Computed values

compound & symmetry & method & remark & calculated band gap [eV] \\
\hline
Al2 As6 B1 Ga3 & P3m1 & LDA (VWN) & doubtful: the gap is so narrow that the bands may be crossed or inverted & 0.1 \\